CoPdNi (P3m1), Mn substituting for Ni, 25% Mn; DFT-PBE; density of states within about 0.4 eV of the Fermi level 1.119 states/eV per atom; spin polarisation near the Fermi level -49.89 %; net spin moment of the cell 13.4 μB; largest spin moment on one atom 3.212 μB